Simulation summary

[LAK] SnZnSbP (Cc) (remark: doubtful: it includes the strain energy of another functional's geometry): energy of mixing from ZnSnP2 and ZnSnSb2 in the I-42d structure = 39.65 meV/atom